Within HSE03, a (010)-oriented ordered Ga0.5Al0.5As0.5Sb0.5 surface (space group No. 8) (10.6 Å thick film) is found to have a theoretical energy band gap of 0.0 eV.
The point defect V_In^{0} (site 1 of 6) in As3GaIn6P4 (space group No. 1) (calculated in a cell of 28 atoms) was studied in DFT-HSE06, where its theoretical widest DOS gap near the Fermi level E_F equals 0.396 eV and its theoretical E_LUMO − E_HOMO equals 0.000 eV.
A B substitutional on Zn (site 3 of 5) in Zn5CdS3Se3 (space group Cm) (1 out of 15) was studied in DFT-PBEsol (remark: doubtful), where its substitutional energy equals 3.1 eV.
a (100)-oriented Ga3Sr2 surface (space group No. 43) (10.4 Å thick film) was studied in DFT-PBEsol, where its electronic density of states near the Fermi level (within about 0.2 eV) equals 0.557 states/eV per atom.
A neutral Zn vacancy (site 1 of 3) in Sr2Zn4AlGe3 (space group P-4m2) (30-atom cell) was studied in DFT-HSE06, where its electronic density of states near the Fermi level (within about 0.4 eV) equals 0.236 states/eV per atom.
Co16Nb7W (space group No. 215) was studied in SevenNet-l3i5 (machine-learned potential), where its K_0 equals 218 GPa.
a (110)-oriented AsNV3 surface (space group No. 63) (5.9 Å thick film) was studied in DFT-HSE06 (remark: doubtful: it includes the strain energy of another functional's geometry), where its surface energy σ equals 1.9 J/m^2.
Within DFT (LDA), Ca6HfO8 (space group No. 225) is found to have a hole effective mass (harmonic mean over directions) of 1.276 m₀.
The (100) surface of In2Ga2AlN5 (space group C2) (11.1 Å film) was studied in DFT-HSE06, where its VBM depth below vacuum equals 4.6 eV.
a (100)-oriented GdPdSb2 surface (space group No. 129) (8.8 Å thick film) was studied in DFT-HSE06, where its theoretical energy band gap equals 0.0 eV.
a (001)-oriented Ga2HfZn2 surface (space group No. 63) (7.7 Å thick film) was studied in DFT-PBEsol, where its electronic density of states near the Fermi level (within about 0.2 eV) equals 0.515 states/eV per atom.
Within DFT (LDA), Ge6SnSe8 (space group R-3) is found to have a theoretical energy band gap of 0.4 eV.